ZnPd₃Ca₃ (Cmcm)
functional: r2SCAN
plasma frequency ωp: 3.73 eV
rms electron group velocity at EF: 5.78 ×10⁵ m/s
ρλ: 21.4 ×10⁻¹⁶ Ω m²
smallest principal plasma frequency: 3.37 eV
maximum plasma energy ħω_p: 4.22 eV
ρ × λ (best axis): 17.8 ×10⁻¹⁶ Ω m²

Pt₅RhLa₈ (I4̄)
functional: r2SCAN
plasma frequency ωp: 1.98 eV
rms electron group velocity at EF: 1.90 ×10⁵ m/s
ρλ: 27.1 ×10⁻¹⁶ Ω m²
smallest principal plasma frequency: 1.94 eV
maximum plasma energy ħω_p: 2.00 eV
ρ × λ (best axis): 26.7 ×10⁻¹⁶ Ω m²

PdNiLa₂Si₄ (Amm2)
functional: r2SCAN
plasma frequency ωp: 4.19 eV
rms electron group velocity at EF: 5.55 ×10⁵ m/s
ρλ: 16.7 ×10⁻¹⁶ Ω m²
smallest principal plasma frequency: 3.15 eV
maximum plasma energy ħω_p: 4.68 eV
ρ × λ (best axis): 13.6 ×10⁻¹⁶ Ω m²

AlZn₁₄Ag (Amm2)
functional: r2SCAN
plasma frequency ωp: 7.79 eV
rms electron group velocity at EF: 13.3 ×10⁵ m/s
ρλ: 11.3 ×10⁻¹⁶ Ω m²
smallest principal plasma frequency: 6.94 eV
maximum plasma energy ħω_p: 9.17 eV
ρ × λ (best axis): 8.91 ×10⁻¹⁶ Ω m²

Pd₉Mg₂Y (R3̄m)
functional: r2SCAN
plasma frequency ωp: 3.76 eV
rms electron group velocity at EF: 3.46 ×10⁵ m/s
ρλ: 13.8 ×10⁻¹⁶ Ω m²
smallest principal plasma frequency: 3.07 eV
maximum plasma energy ħω_p: 4.07 eV
ρ × λ (best axis): 12.6 ×10⁻¹⁶ Ω m²

ζ-Sn₃Cu₁₀ (P6₃/m)
functional: r2SCAN
plasma frequency ωp: 5.92 eV
rms electron group velocity at EF: 9.70 ×10⁵ m/s
ρλ: 14.2 ×10⁻¹⁶ Ω m²
smallest principal plasma frequency: 5.62 eV
maximum plasma energy ħω_p: 6.06 eV
ρ × λ (best axis): 14.0 ×10⁻¹⁶ Ω m²

TiMnFeSb (F-43m)
functional: r2SCAN
plasma frequency ωp: 3.28 eV
rms electron group velocity at EF: 2.60 ×10⁵ m/s
ρλ: 14.7 ×10⁻¹⁶ Ω m²
spin polarisation of the current: 18 %

La6ZnSb2 (P-62m)
functional: r2SCAN+rVV10
plasma frequency ωp: 1.74 eV
rms electron group velocity at EF: 2.61 ×10⁵ m/s
ρλ: 45.7 ×10⁻¹⁶ Ω m²
smallest principal plasma frequency: 1.42 eV
maximum plasma energy ħω_p: 2.26 eV
ρ × λ (best axis): 28.8 ×10⁻¹⁶ Ω m²

HfTi4Rh (C2/m)
functional: r2SCAN
plasma frequency ωp: 3.04 eV
rms electron group velocity at EF: 2.80 ×10⁵ m/s
ρλ: 16.3 ×10⁻¹⁶ Ω m²
smallest principal plasma frequency: 2.41 eV
maximum plasma energy ħω_p: 3.49 eV
ρ × λ (best axis): 13.3 ×10⁻¹⁶ Ω m²

CaCo2RhSi2 (Imma)
functional: r2SCAN
plasma frequency ωp: 3.47 eV
rms electron group velocity at EF: 3.68 ×10⁵ m/s
ρλ: 16.7 ×10⁻¹⁶ Ω m²
smallest principal plasma frequency: 2.08 eV
maximum plasma energy ħω_p: 5.16 eV
ρ × λ (best axis): 8.62 ×10⁻¹⁶ Ω m²

Sn₂PdRuMg₂Li₂ (P4̄m2)
functional: r2SCAN
plasma frequency ωp: 5.01 eV
rms electron group velocity at EF: 6.08 ×10⁵ m/s
ρλ: 12.5 ×10⁻¹⁶ Ω m²
smallest principal plasma frequency: 4.37 eV
maximum plasma energy ħω_p: 5.30 eV
ρ × λ (best axis): 11.5 ×10⁻¹⁶ Ω m²

SnCuTi (P6₃mc)
functional: r2SCAN
plasma frequency ωp: 1.76 eV
rms electron group velocity at EF: 2.31 ×10⁵ m/s
ρλ: 39.7 ×10⁻¹⁶ Ω m²
smallest principal plasma frequency: 1.23 eV
maximum plasma energy ħω_p: 2.50 eV
ρ × λ (best axis): 20.8 ×10⁻¹⁶ Ω m²

NiCaGeSi (Cmcm)
functional: r2SCAN
plasma frequency ωp: 4.85 eV
rms electron group velocity at EF: 6.38 ×10⁵ m/s
ρλ: 14.0 ×10⁻¹⁶ Ω m²
smallest principal plasma frequency: 3.84 eV
maximum plasma energy ħω_p: 5.53 eV
ρ × λ (best axis): 10.6 ×10⁻¹⁶ Ω m²

Sn₂Sc₂Y₂N (I4/mmm)
functional: r2SCAN
plasma frequency ωp: 1.85 eV
rms electron group velocity at EF: 2.25 ×10⁵ m/s
ρλ: 39.9 ×10⁻¹⁶ Ω m²
smallest principal plasma frequency: 1.70 eV
maximum plasma energy ħω_p: 1.92 eV
ρ × λ (best axis): 36.4 ×10⁻¹⁶ Ω m²

Co₆Mn₅Sb (Immm)
functional: r2SCAN
plasma frequency ωp: 2.87 eV
rms electron group velocity at EF: 2.47 ×10⁵ m/s
ρλ: 16.9 ×10⁻¹⁶ Ω m²
smallest principal plasma frequency: 2.55 eV
maximum plasma energy ħω_p: 3.09 eV
ρ × λ (best axis): 15.5 ×10⁻¹⁶ Ω m²

Au₄Pd₇Y (P1̄)
functional: r2SCAN
plasma frequency ωp: 4.53 eV
rms electron group velocity at EF: 6.49 ×10⁵ m/s
ρλ: 16.4 ×10⁻¹⁶ Ω m²
smallest principal plasma frequency: 3.70 eV
maximum plasma energy ħω_p: 5.26 eV
ρ × λ (best axis): 12.6 ×10⁻¹⁶ Ω m²

Ga₈Co₄Ca (I4/mmm)
functional: r2SCAN
plasma frequency ωp: 2.73 eV
rms electron group velocity at EF: 3.42 ×10⁵ m/s
ρλ: 24.1 ×10⁻¹⁶ Ω m²
smallest principal plasma frequency: 2.51 eV
maximum plasma energy ħω_p: 2.83 eV
ρ × λ (best axis): 23.4 ×10⁻¹⁶ Ω m²

Ti2NbIn (Cmcm)
functional: r2SCAN
plasma frequency ωp: 2.76 eV
rms electron group velocity at EF: 2.33 ×10⁵ m/s
ρλ: 16.7 ×10⁻¹⁶ Ω m²
smallest principal plasma frequency: 2.56 eV
maximum plasma energy ħω_p: 2.96 eV
ρ × λ (best axis): 14.2 ×10⁻¹⁶ Ω m²

La2Ni3Ga2 (Cmcm)
functional: r2SCAN
plasma frequency ωp: 3.00 eV
rms electron group velocity at EF: 3.20 ×10⁵ m/s
ρλ: 18.6 ×10⁻¹⁶ Ω m²
smallest principal plasma frequency: 2.79 eV
maximum plasma energy ħω_p: 3.32 eV
ρ × λ (best axis): 14.1 ×10⁻¹⁶ Ω m²

Mo₃W₄V (Immm)
functional: r2SCAN
plasma frequency ωp: 6.78 eV
rms electron group velocity at EF: 8.29 ×10⁵ m/s
ρλ: 9.74 ×10⁻¹⁶ Ω m²
smallest principal plasma frequency: 6.56 eV
maximum plasma energy ħω_p: 6.91 eV
ρ × λ (best axis): 9.45 ×10⁻¹⁶ Ω m²

CaSbAs (Cmcm)
functional: r2SCAN+rVV10
plasma frequency ωp: 5.03 eV
rms electron group velocity at EF: 8.92 ×10⁵ m/s
ρλ: 19.9 ×10⁻¹⁶ Ω m²
smallest principal plasma frequency: 1.45 eV
maximum plasma energy ħω_p: 6.08 eV
ρ × λ (best axis): 13.7 ×10⁻¹⁶ Ω m²

Al₂Tb₃ (P4₂/mnm)
functional: r2SCAN
plasma frequency ωp: 1.16 eV
rms electron group velocity at EF: 1.43 ×10⁵ m/s
ρλ: 57.2 ×10⁻¹⁶ Ω m²
smallest principal plasma frequency: 1.09 eV
maximum plasma energy ħω_p: 1.30 eV
ρ × λ (best axis): 49.8 ×10⁻¹⁶ Ω m²

Au₂P₂S₆ (C2/m)
functional: r2SCAN+rVV10
plasma frequency ωp: 0.83 eV
rms electron group velocity at EF: 2.33 ×10⁵ m/s
ρλ: 207 ×10⁻¹⁶ Ω m²
smallest principal plasma frequency: 0.33 eV
maximum plasma energy ħω_p: 1.33 eV
ρ × λ (best axis): 95.8 ×10⁻¹⁶ Ω m²

PtRhNi₂W (P2₁/m)
functional: r2SCAN
plasma frequency ωp: 2.46 eV
rms electron group velocity at EF: 2.09 ×10⁵ m/s
ρλ: 18.6 ×10⁻¹⁶ Ω m²
smallest principal plasma frequency: 1.87 eV
maximum plasma energy ħω_p: 2.93 eV
ρ × λ (best axis): 13.8 ×10⁻¹⁶ Ω m²

CoMgAs (Pnma)
functional: r2SCAN
plasma frequency ωp: 3.03 eV
rms electron group velocity at EF: 3.36 ×10⁵ m/s
ρλ: 18.7 ×10⁻¹⁶ Ω m²
smallest principal plasma frequency: 1.47 eV
maximum plasma energy ħω_p: 4.41 eV
ρ × λ (best axis): 8.67 ×10⁻¹⁶ Ω m²

Pt₃IrV₁₂ (Pmmm)
functional: r2SCAN
plasma frequency ωp: 2.58 eV
rms electron group velocity at EF: 1.80 ×10⁵ m/s
ρλ: 15.0 ×10⁻¹⁶ Ω m²
smallest principal plasma frequency: 2.32 eV
maximum plasma energy ħω_p: 2.78 eV
ρ × λ (best axis): 13.2 ×10⁻¹⁶ Ω m²

AlCrTa₆ (Pm3̄)
functional: r2SCAN
plasma frequency ωp: 3.40 eV
rms electron group velocity at EF: 3.31 ×10⁵ m/s
ρλ: 15.5 ×10⁻¹⁶ Ω m²
spin polarisation of the current: -1 %

Ni₂Sc₅As (I4/mcm)
functional: r2SCAN
plasma frequency ωp: 1.67 eV
rms electron group velocity at EF: 2.07 ×10⁵ m/s
ρλ: 40.8 ×10⁻¹⁶ Ω m²
smallest principal plasma frequency: 1.53 eV
maximum plasma energy ħω_p: 1.92 eV
ρ × λ (best axis): 31.8 ×10⁻¹⁶ Ω m²

U₂PaLi₃S₆ (C2/m)
functional: r2SCAN
plasma frequency ωp: 1.25 eV
rms electron group velocity at EF: 2.27 ×10⁵ m/s
ρλ: 72.9 ×10⁻¹⁶ Ω m²
smallest principal plasma frequency: 0.19 eV
maximum plasma energy ħω_p: 1.53 eV
ρ × λ (best axis): 49.0 ×10⁻¹⁶ Ω m²

Mn₅Ge₃B (P6₃/mcm)
functional: r2SCAN
plasma frequency ωp: 2.98 eV
rms electron group velocity at EF: 3.56 ×10⁵ m/s
ρλ: 21.6 ×10⁻¹⁶ Ω m²
smallest principal plasma frequency: 2.82 eV
maximum plasma energy ħω_p: 3.05 eV
ρ × λ (best axis): 20.7 ×10⁻¹⁶ Ω m²

Sr5In2Al3Sn (P-6m2)
functional: r2SCAN
plasma frequency ωp: 2.37 eV
rms electron group velocity at EF: 4.01 ×10⁵ m/s
ρλ: 37.3 ×10⁻¹⁶ Ω m²
smallest principal plasma frequency: 2.31 eV
maximum plasma energy ħω_p: 2.40 eV
ρ × λ (best axis): 34.5 ×10⁻¹⁶ Ω m²

TiTa4Nb3 (Pmmm)
functional: r2SCAN
plasma frequency ωp: 5.66 eV
rms electron group velocity at EF: 4.10 ×10⁵ m/s
ρλ: 6.90 ×10⁻¹⁶ Ω m²
smallest principal plasma frequency: 4.53 eV
maximum plasma energy ħω_p: 6.96 eV
ρ × λ (best axis): 4.75 ×10⁻¹⁶ Ω m²